DD-RSH-CAM gives a Pb$_\text{In}$ center in AgZn$_2$InTe$_4$ (#121) (1 of 4 replaced) (remark: doubtful) a net spin magnetisation per cell of 1 μ_B.
r²SCAN predicts that a Ta$_\text{Te}$ center in β-tellurium(VI) oxide (Ta doping level: 25%) has a net spin magnetisation per cell of 1 μ_B and a largest on-site spin moment of 0.142 μ_B.
vdW-DF-cx predicts that a v$_\text{O}^{0}$ center (site 3 of 4) in MgMnVP$_2$O$_8$F$_2$ (#2) (30-atom host supercell) has a net spin magnetisation per cell of 12 μ_B and a largest on-site spin moment of 4.189 μ_B.
LDA gives a V$_\text{Rb}^{0}$ center in RbNiC$_2$N$_2$Br (#139) (28-atom host supercell) a net spin magnetisation per cell of 3 μ_B and a largest on-site spin moment of 1.219 μ_B.
PBEsol+SOC gives a Cr$_\text{Si}$ center (site 5 of 5) in 15R-carborundum (1 of 35 replaced) a net spin magnetisation per cell of 2.018 μ_B, a largest on-site spin moment of 1.912 μ_B and a maximum on-site orbital magnetic moment (absolute value) of 0.024 μ_B.
r²SCAN predicts that Nb substituting for S in BaMgS2O8 (R-3) (1 in 8) has a net spin magnetisation per cell of 1 μ_B and a largest on-site spin moment of 0.245 μ_B.
HSE predicts that a V$_\text{In}^{0}$ center (site 1 of 8) in a sheet of In$_8$TeS$_2$Se$_5$ (32-atom host supercell) (remark: doubtful) has a net spin magnetisation per cell of 0.000 μ_B and a largest on-site spin moment of 0.000 μ_B.
HISS predicts that Ti substituting for V in FeV2O4 (Fd-3m) (1 in 8) has a net spin magnetisation per cell of 1 μ_B and a largest on-site spin moment of 3.392 μ_B.
PBE0-1/3 gives a Si$_\text{B}$ center (site 4 of 5) in In$_2$B$_5$N$_7$ (#8) (1 of 15 replaced) (remark: doubtful) a net spin magnetisation per cell of 1 μ_B.
GGA-PBEsol predicts that a Mg$_\text{Bi}$ center in eulytite (bismuth orthosilicate) (1 of 8 replaced) (remark: doubtful: the moment doesn't fit the electron count, so bands are partly filled on this k-mesh) has a net spin magnetisation per cell of 0.881 μ_B and a largest on-site spin moment of 0.041 μ_B.
vdW-DF-C09 gives a neutral Ti vacancy (5-fold site) in Ti3SiO8 (Cm) (36-atom cell) a net spin magnetisation per cell of 4 μ_B and a largest on-site spin moment of 1.381 μ_B.
GGA-PBEsol predicts that V substituting for Ag in orthorhombic AgCNS (Pnnm) (1 in 8) has a net spin magnetisation per cell of 4 μ_B.
r²SCAN predicts that a Ga$_\text{Ti}$ center in pyrochlore lutetium dititanate (1 of 8 replaced) has a net spin magnetisation per cell of 0.977 μ_B and a largest on-site spin moment of 0.071 μ_B.
r²SCAN predicts that a Bi$_\text{S}$ center (site 8 of 8) in Cd$_3$HgS$_4$ (#1) (1 of 16 replaced) (remark: doubtful) has a net spin magnetisation per cell of 0.333 μ_B and a largest on-site spin moment of 0.083 μ_B.
GGA-PBEsol predicts that a Sn$_\text{As}$ center in NaScAs$_2$O$_7$ (#5) (Sn doping level: 10%) has a net spin magnetisation per cell of 1 μ_B and a largest on-site spin moment of 0.240 μ_B.
GGA-PBEsol predicts that a Zn$_\text{i}^{0}$ center in Zn$_4$SeTe$_3$ (#156) (32-atom host supercell) (remark: doubtful) has a net spin magnetisation per cell of 0.138 μ_B and a largest on-site spin moment of 0.041 μ_B.
OFR2 gives Nb substituting for Si in SrSiO3 (Pm-3m) (7.14% Nb) a net spin magnetisation per cell of 0.999 μ_B and a largest on-site spin moment of 0.726 μ_B.
r²SCAN predicts that a Cl$_\text{As}$ center in chalcopyrite magnesium silicon arsenide (Cl doping level: 3.12%) (remark: doubtful: the cell's symmetry or starting geometry may have kept it from a lower structure) has a net spin magnetisation per cell of 2 μ_B and a largest on-site spin moment of 0.304 μ_B.
GGA-PBEsol predicts that a Zn$_\text{Al}$ center in B1 aluminium nitride (1 of 16 replaced) (remark: doubtful) has a net spin magnetisation per cell of 0.177 μ_B and a largest on-site spin moment of 0.013 μ_B.
r²SCAN gives a Pb$_\text{Bi}$ center in LaBiAl$_2$O$_6$ (#155) (1 of 4 replaced) a net spin magnetisation per cell of 0.998 μ_B and a largest on-site spin moment of 0.197 μ_B.
LDA predicts that Ga substituting for Mg in BaMg2FeH8 (P-3m1) (1 in 6) (remark: doubtful) has a net spin magnetisation per cell of 0.004 μ_B and a largest on-site spin moment of 0.000 μ_B.
HSE gives Y substituting for Ba in BaO (P42/mnm) (1 in 16) (remark: doubtful) a net spin magnetisation per cell of 0.250 μ_B and a largest on-site spin moment of 0.005 μ_B.
GGA-PBEsol predicts that a neutral Ba vacancy in BaScAsO5 (C2/c) (32-atom cell) has a net spin magnetisation per cell of 2 μ_B and a largest on-site spin moment of 0.561 μ_B.
PBEsol+SOC predicts that a C$_\text{N}$ center (next to 1 Zr) in Ba$_2$ZrTiN$_4$ (#99) (1 of 16 replaced) (remark: doubtful) has a net spin magnetisation per cell of 0.996 μ_B.